formula; space group; case; functional; remark; lowest optical phonon at the zone centre (negative if imaginary) [cm⁻¹]
trigonal AlAsGaSb; P3m1; at a pressure of 2 GPa; DFT (r2SCAN); doubtful: the pseudopotential, basis or grid may have caused an error; 56.62
orthorhombic vanadium tantalum phosphide (VTaP2); Pmc21; -; PET-MAD-S 1.6 (machine-learned potential); -; 130.2
hexagonal HfAgGa intermetallic; P-6m2; -; hybrid DFT (HSE06); -; 87.11
alpha-O2Pt; P-3m1; -; LDA+U; doubtful: it relaxed to a cell whose proportions differ from the given one's by over 8%; 523.0